Calculated properties

Task: estimate the WC result for MoAu (No. 221) (remark: doubtful: it includes the strain energy of another functional's geometry).
Answer: ΔE$_{mix}$ vs. Im-3m Mo and Im-3m Au 555.3 meV atom⁻¹